{"formula": "cubic perovskite lead titanium oxide", "xc": "PW91", "remark": "doubtful", "electron band mass [m0]": 0.71}
{"formula": "MgZnO2", "sg": "C2/m", "case": "under uniaxial strain of -3.6% in the [100] direction", "xc": "DFT (r2SCAN)", "electron band mass [m0]": 0.31}
{"formula": "HgBiSe2S", "case": "sheet", "xc": "PW91", "electron band mass [m0]": 0.39}
{"formula": "Pb4SSe3", "sg": "Pmm2", "xc": "GLLB-SC", "remark": "doubtful", "electron band mass [m0]": 0.18}
{"formula": "Sb2SeTe2", "case": "sheet, -1.5% uniaxial strain along a shortest lattice vector", "xc": "DFT-PBEsol", "electron band mass [m0]": 0.11}
{"formula": "HfZr2TiO8", "sg": "Pm", "case": "under uniaxial strain of +3.6% in the [100] direction", "xc": "PBE+U", "electron band mass [m0]": 1.10}
{"formula": "BaSrHfZrO6", "sg": "P2/m", "case": "at 4 GPa", "xc": "SCAN", "electron band mass [m0]": 0.52}
{"formula": "SnSiC2", "sg": "P3m1", "xc": "revPBE", "electron band mass [m0]": 0.41}
{"formula": "Zn6S3Te2Se", "sg": "P31m", "xc": "DFT-PBE", "electron band mass [m0]": 0.13}
{"formula": "Pb2ZrSnO6", "sg": "Pmm2", "xc": "DFT-PBEsol", "electron band mass [m0]": 0.35}
{"formula": "TiGeSi2O8", "sg": "Imm2", "case": "lattice parameters set to SnGeSi2O8 values", "xc": "DFT (r2SCAN)", "electron band mass [m0]": 1.51}
{"formula": "LaOI (lanthanum oxyiodide)", "sg": "P4/nmm", "xc": "revPBE", "electron band mass [m0]": 0.86}
{"formula": "Pb5S2Se3", "sg": "C2/m", "xc": "DFT-PBEsol", "remark": "doubtful", "electron band mass [m0]": 0.13}
{"formula": "Cu2Al2S3Se", "sg": "C2", "xc": "vdW-DF-C09", "electron band mass [m0]": 0.23}
{"formula": "Pb3TeO6", "sg": "Cmcm", "xc": "rVV10", "electron band mass [m0]": 0.66}
{"formula": "H4PF", "sg": "P63mc", "xc": "DFT (r2SCAN)", "electron band mass [m0]": 0.55}